Simulation summary

Calculations on Ga on Si's site next to S on C's site in 4H-SiC (P63mc) (4H polytype, charge +1, Cs symmetry) with HSE06 at r²SCAN's lattice yield a mean distance from S to 3 Si neighbours (for the defect's S) of 2.155 Å.
With r2SCAN meta-GGA, we obtain for the complex formed by substitutional sulfur and substitutional tellurium (S_Si–Te_Si) in silicon (Si) (q = +2, C3v) a mean distance from S to 3 Si neighbours (for the defect's S, 64-site cell, one k-point) of 2.284 Å and a net spin moment of 0 μB.